When a neutral Te-on-Sb antisite in a sheet of ScGeSbTe4 (28-atom cell, from the pure elements) is calculated with MACE-MPA-0 (machine-learned potential), the formation energy is -0.70 eV.

We ran GGA-PBEsol on a (010)-oriented O4SiSn surface (P2_1/c) (4.6 Å thick film) and found that its electron affinity is 5.95 eV.

We ran r²SCAN on In incorporated on the Sn sublattice (next to 1 Ge and 3 Si) in Ge5SiSn2 (P3m1) (with 12.5% indium) and found that its calculated gap between filled and empty levels is 0.000 eV.

When RhCo3 intermetallic (P-6m2) is calculated with r²SCAN, the magnetic moment is 1.55 μB per atom.

When the scandium aluminum indium nitride Sc2AlInN4 (Cm) is calculated with GGA-PBE, the hole mass (harmonic mean over directions) is 0.524 m_e.

When B incorporated on the C sublattice in CN2NbTi2 (P3m1) (site fraction 1/4) is calculated with GGA-PBE, the substitution energy is 0.62 eV.

We ran SevenNet-l3i5 (machine-learned potential) on the (11-20) surface of LaY2LuO6 (P3m1) (7.4 Å film) and found that its surface energy is 1.08 J/m².

When an ultrathin sheet of cadmium lead tin chloride CdPbSn2Cl8 is calculated with SevenNet-l3i5 (machine-learned potential), the energy of mixing from PbSnCl4 and CdSnCl4 as such sheets is 1.522 meV/atom.

We ran GGA-PBEsol on a (111) film of Zr3Cd (about 8 Å thick, with Al for the outermost Cd) and found that its work function is 4.04 eV.

We ran GGA-PBEsol on a neutral Nb vacancy (next to 2 C and 2 O) in Nb2CO2Se (P21) (24-atom cell) and found that its mean outward shift of the defect site's first shell of neighbours is 0.257 Å and its largest shift of a host atom is 0.811 Å.

We ran GGA-PBE on Pb incorporated on the Na sublattice in cubic Laves phase Au2Na (site fraction 1/8) and found that its substitution energy is 1.07 eV.

We ran GGA-PBE on the (110) surface plane of niobium manganese nitride NbMnN (I4_1md) (7.4 Å thick film) and found that its mean distance to the nearest neighbour is 1.951 Å, its distance between the film's outermost nuclei is 6.124 Å and its shortest distance between two atoms is 1.831 Å.

When mattagamite (CoTe2) is calculated with GGA-PBE, the density of states within about 0.4 eV of the Fermi level is 0.735 states/eV per atom, the spin polarisation near the Fermi level is 0.26 % and the largest spin moment on one atom is 0.249 μB.

When BN2Sb (R3m) is calculated with GGA-PBEsol, the formation energy is 0.24 eV per atom.

We ran GLLB-SC on a (11-20)-oriented AlInPSb surface (R3m) (4.3 Å thick film) and found that its calculated band gap is 2.90 eV.

When Mo2SeTe3 (P3m1) is calculated with DFT-LDA, the calculated widest gap near the Fermi level is 0.594 eV and the calculated gap between filled and empty levels is 0.594 eV.

We ran PET-OMAD-S (machine-learned potential) on a (001)-oriented B19 IrMo surface (Pmma) (19.2 Å thick film) and found that its surface energy is 2.65 J/m².

When a (111)-oriented Cu3Au-type Ir3Zr surface (6.9 Å thick film) is calculated with BLYP, the work function is 4.19 eV.

When a neutral missing Br atom in rock salt BrLi (Fm-3m) (54-atom simulation cell, Br-rich chemical potentials) is calculated with GGA-PBE, the formation energy is 4.10 eV.

We ran SevenNet-l3i5 (machine-learned potential) on the (010) surface plane of cadmium antimonide CdSb (Pbca) (4.1 Å thick film) and found that its surface energy is 0.21 J/m².

We ran r²SCAN on the lanthanum yttrium chloride LaYCl6 (P-6) and found that its volume is 25.3 Å³ per atom.

We ran GGA-PBE on CNNb2 (P3m1) and found that its volume is 13.7 Å³ per atom.

When a neutral Ni-on-S antisite (next to 3 Ni) in platinum nickel sulfide PtNiS2 (R3m) (28-atom simulation cell) is calculated with rev-vdW-DF2, the mean outward shift of the defect site's first shell of neighbours is -0.143 Å and the largest shift of a host atom is 0.206 Å.

When the (10-10) surface of wurtzite CdS (P63mc) (18.2 Å film) is calculated with Stillinger-Weber (force field), the surface energy is 0.80 J/m².

When the sodium lithium niobium oxide NaLiNb2O6 (R3) is calculated with RPBE (remark: doubtful: this method may have relaxed the cell to another structure than the given one), the volume is 13.5 Å³ per atom.

When NaLiTaNbO6 (C2) is calculated with DFT-LDA (remark: doubtful), the electron effective mass is 2.98 electron masses.

We ran SevenNet-l3i5 (machine-learned potential) on the (11-20) surface plane of indium gallium antimonide InGaSb2 (P3m1) (11.1 Å thick film) and found that its surface energy is 0.31 J/m².

When YTaO4 (I-4m2) is calculated with GGA-PBE (remark: doubtful), the lowest optical phonon at the zone centre (negative if imaginary) is -38.74 cm⁻¹.

When the (001) surface of MnFe2Co2 (Immm) (6.1 Å film) is calculated with GGA-PBEsol (remark: doubtful), the work function is 4.42 eV.

We ran GGA-PBEsol on the (11-20) surface of Ti2Co3Al3 (R3m) (5.5 Å film) and found that its work function is 3.95 eV.

We ran MACE-MPA-0+D3(BJ) (machine-learned potential) on an ultrathin sheet of Pt2S2Se2SnTe2 and found that its formation energy is -0.25 eV per atom.

When FHfN (P-1) is calculated with GGA-PBE, the volume is 13.8 Å³ per atom.